Computed values

crystal & case & method & energy of the S = 1/2 state relative to the S = 3/2 state [kJ/mol] & energy of the S = 5/2 state relative to the S = 3/2 state [kJ/mol] \\
\hline
gaseous Co(iPr-amd)2 & from the crystal with space group C2/c, 2 formula units per primitive cell, an ordered model of a disordered crystal & r2SCAN on an unrelaxed geometry taken from a crystal & 87 & 340 \\